Calculations on one H2O molecule in amorphous MgSiO3 (at one cell's bottleneck, in a ring of 2 Mg, 5 Si and 7 O atoms, centred 1.65 Å from the nearest atom of the undisturbed glass, closest contact H to O 1.65 Å, at the transition state) with r2SCAN+rVV10 (remark: a learned potential made the glass; for the intact gas, which may also react with the glass; a lower path may be missing) yield a net AIM charge on the molecule of -0.06 e, a maximum bond length in the molecule of 1.009 Å, a max. glass-atom displacement of 0.80 Å and an energy cost of deforming the glass of 1.40 eV.

With r2SCAN+rVV10, we obtain for one triplet O2 molecule in amorphous MgAl2O4 (at one cell's lowest site, centred 2.6 Å from the nearest atom of the undisturbed glass, closest contact O to Mg 2.45 Å, at rest) (remark: a learned potential made the glass; the search can miss sites where the gas takes an electron or reacts) a net AIM charge on the molecule of -0.15 e, a spin moment on the molecule normalized to the free-molecule value of 0.95, an intramolecular bond length of 1.223 Å, a max. glass-atom displacement of 0.12 Å and an energy cost of deforming the glass of 0.10 eV.